Simulation summary

At the rev-vdW-DF2 on r2SCAN+rVV10 geometries level, the reaction Ta-O + HBr → Ta-Br + H-O of one molecule with one Ta-O bond in Ta2O5 in the amorphous state (lowest found in a search over such bonds) (remark: barely checked against measurements; a learned potential made the glass; probably about 0.2 eV too low, to judge by coupled cluster on molecules; the search is unsure in glasses with a metal; the molecule may have easier ways to react; the attacked bond doesn't fully break) shows an energy of the activated complex relative to the free gas and the bare glass of 0.74 eV.
According to G0W0@ωB97X-D3(BJ)//ωB97X-D3(BJ), gaseous WOF4(NHMe2) (name: (dimethylamine)tetrafluorooxotungsten) (remark: not checked against measurements) has a binding energy of occupied level 7 counted down from the HOMO, degenerate levels counted once of 14.9 eV, a binding energy of occupied level 8 counted down from the HOMO, degenerate levels counted once of 15.3 eV, a binding energy of occupied level 9 counted down from the HOMO, degenerate levels counted once of 15.5 eV, a binding energy of occupied level 10 counted down from the HOMO, degenerate levels counted once of 16.0 eV, a binding energy of occupied level 11 counted down from the HOMO, degenerate levels counted once of 16.4 eV and a binding energy of occupied level 12 counted down from the HOMO, degenerate levels counted once of 17.0 eV.
According to PBE0-D3(BJ)//ωB97X-D3(BJ), gas-phase silyl group transfer between SiF4 and SiH2Cl2 producing SiHCl2SiF3 and HF (remark: not checked against measurements) has a 298 K activation enthalpy for the singlet channel measured from the separated-reactant asymptote of 280.3 kJ mol⁻¹.
According to r2SCAN ΔSCF on r2SCAN+rVV10 geometries, a surface Zr atom (bonded to 6 O, and to N of the adsorbate; 1.2 Å below the adsorbate-free surface's top heavy atom) beside the adsorbed product of the step O-H* + SiH(NMe2)3 → O-SiH(NMe2)2* + HNMe2 on hydroxylated (-111) face of monoclinic-phase ZrO2 bearing 4.5 bridging OH groups per square nanometer (coverage 0.75 per nm²) (remark: its lab check passed, but had no case like this; its calibration, in a metal, may not carry over; the product may have lower forms; less sure for a transition metal in a compound) has a binding energy E_b of the zirconium 3d5/2 level with respect to the vacuum level of the surface without adsorbates (calibrated to one measured line) of 186.37 eV.
At the DD-PBE0 on HSE06 geometries level, a vanadium substitutional on In in c-In2O3 (charge +1, spin 1/2, on the In site with 6 O at a mean 2.19 Å, about C2 symmetry, nucleus: In with 6 O at 2.15 to 2.35 Å, 3.37 Å from the atom with the most spin, mean of 2 alike) (remark: the isotropic part lacks core polarization) shows an isotropic part of the ¹¹⁵In hyperfine interaction of 41.0 MHz and an axial hyperfine parameter b for indium-115 (with A∥ = a + 2b) of 0.81 MHz.
At the r2SCAN level, an In atom (bonded to 6 O; to 5 O without the defect; 3.44 Å from the defect) at an O vacancy holding two H (charge 0; as two H on metals; the missing O was bonded to 1 In and 2 Zn; nearest metals Zn at 2.0 Å, In at 2.1 Å, Zn at 2.3 Å, In at 3.4 Å and In at 3.4 Å) in amorphous In-Zn-O with In:Zn = 2:1 (remark: not checked against measurements; a learned potential made the glass; with the core hole its sign may differ) shows an initial-state In 1s binding energy relative to the average for indium in the defect-free film of 0.36 eV and an initial-state indium 1s core-electron binding energy minus that of the same atom without the defect of -0.06 eV.
At the r2SCAN ΔSCF on r2SCAN+rVV10 geometries level, an N atom (bonded to 2 C and Hf) of intact adsorbed HfCp(NMe2)3 on Mo(110) surface with a 1/2 ML (2×1) oxygen overlayer in threefold sites (coverage 0.89 per nm²) (remark: not checked against measurements; at best metastable, as a reacted form is lower; the hole is probably overscreened in this small cell) shows a core-level N 1s binding-energy shift (relative to N bonded to 2 C and Hf in gaseous HfCp(NMe2)3, a mean over 3 such atoms, after adding the adsorbate-free surface's work function) of 0.03 eV and a final-state (screening) part of the N 1s shift (relative to N bonded to 2 C and Hf in gaseous HfCp(NMe2)3, a mean over 3 such atoms, after adding the adsorbate-free surface's work function) of -1.47 eV.
According to r2SCAN ΔSCF, an O atom (neighbours Ga at 1.84 Å (which has 4 O), Ga at 1.92 Å (4 O), Ga at 1.93 Å (4 O); 2.0 Å from the defect) at an O vacancy holding one H (charge +1; as H on metal; the missing O was bonded to 3 Ga; nearest metals Ga at 1.9 Å, Ga at 2.0 Å, Ga at 2.3 Å, Ga at 3.4 Å and Ga at 3.4 Å) in amorphous Ga-Zn oxide (Ga:Zn = 5:1) (remark: not checked against measurements; a learned potential made the glass; without the cell's charged background, about 0.2 eV higher per unit of positive charge) has an E_B(O 1s) − ⟨E_B(O 1s, defect-free film)⟩ of 0.55 eV.
At the r2SCAN+rVV10 level, a 5-atom Pd nanocluster on W(110) with O occupying threefold hollows in a (2×1) superstructure at 50% of a monolayer (lowest heaped or upright form) shows a shortest Pd-Pd distance in the cluster of 2.53 angstrom, a shortest distance to a surface O atom of 2.12 angstrom, a net Bader charge of the cluster of -0.72 e, a sum of the Hirshfeld spin moments of the cluster atoms of 0.0 μ_B and a binding energy of the cluster to the surface, relative to the free cluster in the same frozen geometry (positive if bound) of 10.25 eV.
According to rev-vdW-DF2, atomic O adsorbed on Al-terminated γ-TiAl(110) precovered with 17.5 Al per nm² (1.37 nm² cell) has a total net Bader charge summed over the adsorbate atoms of -1.67 e, an adsorption-induced work function change of 0.08 eV and a highest unscaled harmonic adsorbate frequency ω_max of 671 cm^-1.
At the optB88-vdW on rev-vdW-DF2 geometries level, an ordered monolayer of the sulfonic acid C18H38O3S (R-SO3H → RSO3* + ½ H2, R = octadecyl) on pristine Ag(111) (3.47 molecules per nm², 1 per cell) (remark: not checked against measurements; noisy by about 0.05 eV) shows a WF of the uncoated surface of 4.81 eV.
At the transition-state theory on HSE06-D3(BJ)//r2SCAN+rVV10 level, the etch step (*Ge)2(*GeH)Ge(SH) + HF(g) + HF(g) → (*Ge)(*GeH)GeF(SH) + *GeH + HF(g) (HF breaking the Ge-Ge back bond, with a second HF as the proton's relay) on Ge(100)-(2×1), with one SH and one H on each dimer, and every SH on the same side of the row (at a site where one Ge atom starts bonded to S at 2.26, Ge at 2.45, Ge at 2.46, Ge at 2.50 Å, 1.28 nm² cell) (remark: r2SCAN+rVV10 missed its lab check on barriers) shows a log10(k/s⁻¹) from the adsorbed state at 25 °C of -13.4, a log10(k/s⁻¹) from the adsorbed state at 250 °C of -2.2 and a log10(k/s⁻¹) from the adsorbed state at 600 °C of 3.8.
According to HSE06 (partly with r2SCAN force constants) + T-matrix, a Ca substitutional on In (CaIn) in GaInZnO4 (space group R3m) (ordered model, charge -1) (remark: not checked against measurements; the defect's scattering is probably a little low; a charged defect's resonance can depend on the cell's size; the real, disordered material conducts heat much less well) has a lowest phonon scattering resonance frequency (sharp or broad) from phase-shift analysis of 3.2 THz.
At the HSE06 level, Hg on Al's site in α-Al2O3 (space group R-3c) (charge +1, spin 1, about C3 symmetry, nucleus: Al with 6 O at 1.83 to 2.03 Å, 2.82 Å from the atom with the most spin) shows a ²⁷Al quadrupolar coupling constant of 5.54 MHz, a quadrupolar asymmetry parameter η_Q of 0.00, an atomic spin population (Voronoi partitioning) of -0.006 electrons, a s-projected spin magnetization within the atom's PAW sphere of -0.001 electrons, a p contribution to the site's PAW-sphere spin magnetisation of -0.003 electrons and an atomic d spin population ρ_d (PAW sphere) of -0.001 electrons.
According to r2SCAN+rVV10//rev-vdW-DF2, the reaction SiH3CH3* → SiH2CH3* + H* on Si-terminated NbSi2(10-12) precovered with 16.3 F per nm² (1.53 nm² cell) (remark: the same calculation in rev-vdW-DF2 missed its lab check on clean surfaces' barriers; the layer has a lower arrangement that the search missed; the surface itself rearranges; the layer rearranges into a higher form than its reference, and a lower one may exist; may include a further rebuilding of the surface; it binds differently on the clean surface) has a ΔΔE_TS (covered − clean, each vs. gas phase) of 2.12 eV.
According to ωB97X-D3(BJ), the gas-phase ligand exchange Ti(N(CH3)2)2Cl2 + SiH2Cl2 → Ti(N(CH3)2)Cl3 + SiH2ClN(CH3)2 has a d(Ti–Cl) of the new bond in the first product of 2.20 angstrom, a Mayer bond order of the new Ti-Cl bond in the first product of 1.08, a Hirshfeld partial charge on the Ti atom of the first product of 0.43 e, a newly formed Si–N bond distance in product 2 of 1.70 angstrom, a second-product Mayer bond order for the newly created Si–N bond of 1.21 and a Hirshfeld (stockholder) charge on the second product's Si atom of 0.36 e.